[N12-SX] MnSi (space group Pm-3m, cubic): electronic density of states near the Fermi level (within about 0.2 eV) = 0.675 states/eV per atom, average Fermi velocity = 5.941 10⁵ m/s
[r²SCAN] ordered Ta₂Al₀.₅Ga₀.₅ (space group I422, tetragonal): electronic density of states near the Fermi level (within about 0.2 eV) = 0.509 states/eV per atom, free-carrier plasma energy averaged over all directions = 3.891 eV, in-plane Drude plasma frequency = 3.299 eV, Drude plasma energy ħω_p along the c axis = 4.863 eV, direction-averaged ρλ = 14.32 10⁻¹⁶ Ω m², product of resistivity and electron mean free path in the ab plane = 18.46 10⁻¹⁶ Ω m²
[r2SCAN+rVV10] K2MgGeSe2S2 (space group C2): calculated energy gap = 2.8 eV
[HISS] Rh₁₀SnPb (space group C2/m, monoclinic): electronic density of states near the Fermi level (within about 0.4 eV) = 0.660 states/eV per atom